Q: What does r2SCAN meta-GGA give for rhombohedral RbPtF6 in No. 148 (using the KPtF6 cell parameters)?
A: The DOS within ~0.2 eV of E_F is 1.269 states/eV per atom.

Task: estimate the MACE-MPA-0 (machine-learned potential) result for tetragonal RuRh4Al5 in No. 123.
Answer: enthalpy of formation -1.0 eV atom⁻¹